{"formula": "NaK2SbS4", "sg": "I-42m", "xc": "SevenNet-l3i5 (machine-learned potential)", "remark": "doubtful: the cell and its end members may not have kept one structure", "energy relative to the composition-weighted average of Na3SbS4 and K3SbS4 in their I-43m forms [meV/atom]": -4.995}
{"formula": "Na2KSbS4", "sg": "I-42m", "xc": "DFT (r2SCAN)", "remark": "doubtful: the cell and its end members may not have kept one structure", "energy relative to the composition-weighted average of Na3SbS4 and K3SbS4 in their I-43m forms [meV/atom]": -6.275}